{"formula": "BiSbSe₃", "sg": "Pmn2₁, #31", "case": "free-standing 2D crystal, layer count 1", "xc": "LDA", "cleavage energy [J/m2]": 0.37}
{"formula": "Al4InP2Sb3", "sg": "Imm2", "xc": "rSCAN", "remark": "doubtful: it includes the strain energy of another functional's geometry", "formation energy referenced to the Imm2 phases of In₅P₂Sb₃ and Al₅P₂Sb₃ [meV/atom]": 13.37}